crystal & symmetry & theory & electron band mass [m₀] \\
\hline
Al2AsSb & Pmn2_1, #31 & rSCAN & 0.36 \\